DFT results

The (001) surface of Bi4Ru2O11 in P-1 (ending in half a plane of O over O) was studied in r²SCAN, where its tensile surface stress averaged over directions equals -0.3 N/m.